Computed values

P2Te3 (space group #12); r2SCAN+D3(BJ); formation energy per atom: 0.1 eV atom⁻¹
BaCaMo2O8 (space group I-4); PET-OMAD-S (machine-learned potential); transverse acoustic velocity v_T in polycrystalline form: 2.470 km/s; Debye temperature derived from elastic moduli: 336.6 K
Sc3InN4 (space group Cmmm), +3% biaxial strain in the (001) plane; r2SCAN; lattice parameter a: 6.596 Å; unit cell dimension b: 9.406 Å; unit cell dimension c: 3.182 Å; theoretical density: 5.144 g/cm^3; average nearest-neighbor distance ⟨d_NN⟩: 2.283 Å; shortest N–neighbor distance in the first coordination shell: 2.259 Å
AuSbO4 (space group #15); PET-OMAD-S (machine-learned potential); G_H: 26.19 GPa; isotropic Young's modulus in the Voigt–Reuss–Hill (VRH) scheme: 65.67 GPa; isotropic Poisson ratio (VRH): 0.254; v_L (polycrystal): 3.522 km/s; transverse acoustic velocity v_T in polycrystalline form: 2.023 km/s; Debye temperature derived from elastic moduli: 262.5 K
Ti4BN3 (space group #221), on the lattice of Hf4BN3; HSE06; electronic density of states near the Fermi level (within about 0.2 eV): 0.283 states/eV per atom
InGa5As6 (space group Pmm2), on the lattice of InGa5P6; B3PW91; calculated bandgap energy: 2.1 eV
WAs2 (space group #181); GW (G0W0 from PBEsol); electronic density of states near the Fermi level (within about 0.2 eV): 0.482 states/eV per atom
Zr2Ti2AsSb (space group #107); PBEsol; electronic density of states near the Fermi level (within about 0.2 eV): 0.590 states/eV per atom; G_H: 63.70 GPa; isotropic Young's modulus in the Voigt–Reuss–Hill (VRH) scheme: 165.4 GPa; C11: 189.6 GPa; C12: 117.6 GPa; C13: 93.36 GPa
Ta2SnVS8 (space group #25); HISS (remark: doubtful); total magnetic moment per atom: 0.2 Bohr magnetons per atom
VPd2Cu (space group #139); PBEsol+DMFT; highest long-lived on-site d-electron moment in the paramagnetic (PM) phase: 1.382 μB; maximum instantaneous local moment of a d shell: 2.326 μB; quasiparticle mass enhancement: 2.221
TaRu2 (space group #65); HSE06; formation energy per atom: -0.3 eV atom⁻¹
Ca6S5Se (space group #12); r2SCAN; static relative permittivity: 11
Ga3Al2P2N3 (space group R3m); PBEsol (remark: without LO-TO splitting); top zone-centre optical mode: 671 cm^-1
BiSb3Te4I4 (space group P3m1); HSE06+D3(BJ); formation energy per atom: -0.4 eV atom⁻¹
Li5AgCu4 (space group Cmmm), -2.25% uniaxial strain along [100]; r2SCAN (remark: without LO-TO splitting); top zone-centre optical mode: 453 cm^-1
GaAl2As2Sb (space group #119); LDA (VWN); calculated direct band gap: 0.765 eV